PW91 run on ordered LiSbSe1.5S0.5 (space group No. 6) finished: energy of formation = -0.66 eV/atom